First-principles data

orthorhombic ScVO3 [Ibca, No. 73] (temperature: 300, grain: 50) was studied in DFT-HSE06, where its four-phonon scattering fraction for heat-carrying phonons at 300 K (BTE, HSE06) equals 2.2 %, its thermal-conductivity-weighted median phonon mean free path at 300 K from HSE06 BTE calculations equals 69.0 nm and its ratio of polycrystalline to single-crystal lattice thermal conductivity for 50 nm grains at 300 K in HSE06 equals 47.5 %.
monoclinic ZrVO4 [P2/c, No. 13] (temperature: 300) was studied in DFT-HSE06, where its four-phonon scattering fraction for heat-carrying phonons at 300 K (BTE, HSE06) equals 4.2 % and its thermal-conductivity-weighted median phonon mean free path at 300 K from HSE06 BTE calculations equals 22.4 nm.
Within DFT-HSE06, spinel CoCr2O4 [Fd-3m] (temperature: 300) is found to have a four-phonon scattering fraction for heat-carrying phonons at 300 K (BTE, HSE06) of 3.1 % and a thermal-conductivity-weighted median phonon mean free path at 300 K from HSE06 BTE calculations of 210.2 nm.
Within DFT-HSE06, triclinic CuV2O6 [P-1, No. 2] (temperature: 300) is found to have a four-phonon scattering fraction for heat-carrying phonons at 300 K (BTE, HSE06) of 22.6 % and a thermal-conductivity-weighted median phonon mean free path at 300 K from HSE06 BTE calculations of 4.8 nm.
Within DFT-HSE06, rhombohedral HgGa4Sb4Te [R3m, No. 160] (temperature: 300) is found to have a four-phonon scattering fraction for heat-carrying phonons at 300 K (BTE, HSE06) of 21.6 % and a thermal-conductivity-weighted median phonon mean free path at 300 K from HSE06 BTE calculations of 37.2 nm.
Within DFT-HSE06, Cu2BeGeTe4 [I-42m] (temperature: 300) is found to have a four-phonon scattering fraction for heat-carrying phonons at 300 K (BTE, HSE06) of 14.5 % and a thermal-conductivity-weighted median phonon mean free path at 300 K from HSE06 BTE calculations of 183.3 nm.
Within HSE06+D3, rhombohedral AlAsO3 [R-3, No. 148] is found to have a four-phonon scattering fraction for heat-carrying phonons at 300 K (BTE, HSE06) of 2.0 %, a thermal-conductivity-weighted median phonon mean free path at 300 K from HSE06 BTE calculations of 158.5 nm and a directionally averaged lattice thermal conductivity κL of the isotopically pure crystal at 300 K from the HSE06 phonon BTE of 37.25 W/m·K.
Within DFT-HSE06, orthorhombic Gd2ZrO5 [Pnma, No. 62] (temperature: 300) is found to have a four-phonon scattering fraction for heat-carrying phonons at 300 K (BTE, HSE06) of 3.9 % and a thermal-conductivity-weighted median phonon mean free path at 300 K from HSE06 BTE calculations of 53.2 nm.
stannite Cu2HgGeTe4 [I-42m] (temperature: 300) was studied in DFT-HSE06, where its four-phonon scattering fraction for heat-carrying phonons at 300 K (BTE, HSE06) equals 19.9 % and its thermal-conductivity-weighted median phonon mean free path at 300 K from HSE06 BTE calculations equals 103.7 nm.
Within DFT-HSE06, cubic LiCa4B3N6 [Im-3m, No. 229] is found to have a four-phonon scattering fraction for heat-carrying phonons at 300 K (BTE, HSE06) of 15.9 %.
Within DFT-HSE06, triclinic AgCrO4 [P-1, No. 2] (temperature: 300) is found to have a four-phonon scattering fraction for heat-carrying phonons at 300 K (BTE, HSE06) of 48.3 % and a thermal-conductivity-weighted median phonon mean free path at 300 K from HSE06 BTE calculations of 3.4 nm.
Gd3CuO6 [P-1] (temperature: 300, grain: 20) was studied in DFT-HSE06, where its four-phonon scattering fraction for heat-carrying phonons at 300 K (BTE, HSE06) equals 16.4 % and its thermal-conductivity-weighted median phonon mean free path at 300 K from HSE06 BTE calculations equals 18.2 nm.
tetragonal CoGa2S4 [I-4, No. 82] (temperature: 300) was studied in DFT-HSE06, where its four-phonon scattering fraction for heat-carrying phonons at 300 K (BTE, HSE06) equals 6.6 % and its thermal-conductivity-weighted median phonon mean free path at 300 K from HSE06 BTE calculations equals 156.7 nm.
triclinic ZnCrF5 [P-1, No. 2] (temperature: 300) was studied in DFT-HSE06, where its four-phonon scattering fraction for heat-carrying phonons at 300 K (BTE, HSE06) equals 24.2 % and its thermal-conductivity-weighted median phonon mean free path at 300 K from HSE06 BTE calculations equals 1.4 nm.
Within DFT-HSE06, monoclinic HfVO4 [P2/c, No. 13] (temperature: 300) is found to have a four-phonon scattering fraction for heat-carrying phonons at 300 K (BTE, HSE06) of 4.0 % and a thermal-conductivity-weighted median phonon mean free path at 300 K from HSE06 BTE calculations of 39.1 nm.
cubic Ag3Sn2Ge3P6 [I-43m, No. 217] was studied in DFT-HSE06, where its four-phonon scattering fraction for heat-carrying phonons at 300 K (BTE, HSE06) equals 17.5 %.
Within DFT-HSE06, orthorhombic CrSbO4 [Cmmm, No. 65] (temperature: 300) is found to have a four-phonon scattering fraction for heat-carrying phonons at 300 K (BTE, HSE06) of 3.0 % and a thermal-conductivity-weighted median phonon mean free path at 300 K from HSE06 BTE calculations of 96.6 nm.
Within DFT-HSE06, tetragonal MgMnTe2 [P-4m2, No. 115] (temperature: 300) is found to have a four-phonon scattering fraction for heat-carrying phonons at 300 K (BTE, HSE06) of 24.8 % and a thermal-conductivity-weighted median phonon mean free path at 300 K from HSE06 BTE calculations of 259.3 nm.
Sn5Te6 [R-3m] was studied in HSE06+D3, where its four-phonon scattering fraction for heat-carrying phonons at 300 K (BTE, HSE06) equals 8.5 % and its thermal-conductivity-weighted median phonon mean free path at 300 K from HSE06 BTE calculations equals 21.5 nm.
Within DFT-HSE06, tetragonal ordered Hg0.8Cd0.2Se [I-4m2, No. 119] (temperature: 300) is found to have a four-phonon scattering fraction for heat-carrying phonons at 300 K (BTE, HSE06) of 39.0 % and a thermal-conductivity-weighted median phonon mean free path at 300 K from HSE06 BTE calculations of 46.2 nm.
monoclinic Sn5Se7 [C2/m, No. 12] was studied in HSE06+D3, where its four-phonon scattering fraction for heat-carrying phonons at 300 K (BTE, HSE06) equals 7.4 %, its thermal-conductivity-weighted median phonon mean free path at 300 K from HSE06 BTE calculations equals 5.9 nm and its increase in lattice thermal conductivity on isotopic purification at 300 K (HSE06) equals 0.6 %.
Within DFT-HSE06, HfV2O6 [Pmn21] (temperature: 300) is found to have a four-phonon scattering fraction for heat-carrying phonons at 300 K (BTE, HSE06) of 5.9 % and a thermal-conductivity-weighted median phonon mean free path at 300 K from HSE06 BTE calculations of 16.9 nm.
Within DFT-HSE06, coloradoite (HgTe) (temperature: 300) is found to have a four-phonon scattering fraction for heat-carrying phonons at 300 K (BTE, HSE06) of 60.6 % and a thermal-conductivity-weighted median phonon mean free path at 300 K from HSE06 BTE calculations of 131.5 nm.
TiV2O4 [Imma] (temperature: 300, grain: 50) was studied in DFT-HSE06, where its four-phonon scattering fraction for heat-carrying phonons at 300 K (BTE, HSE06) equals 13.2 %, its thermal-conductivity-weighted median phonon mean free path at 300 K from HSE06 BTE calculations equals 33.1 nm and its ratio of polycrystalline to single-crystal lattice thermal conductivity for 50 nm grains at 300 K in HSE06 equals 55 %.